Calculated properties

Compound & Symmetry & Method & Formation energy from the elements [eV atom⁻¹] \\
\hline
YSc2As3 & P-3m1 & r2SCAN & -1.65 \\